According to r²SCAN, Tl₂HSeBr [P2₁/m] (-1.2% equibiaxial strain in (001)) has a longest distance from Br to its first shell of neighbours of 3.115 Å and a strain normal to the (001) plane of 1.256 %.
At the SOGGA level, ordered In₀.₅Ga₀.₅As₀.₂₅P₀.₇₅ [R3m] (pressurized to 2 GPa) shows a volume of 22.6 Å³/atom.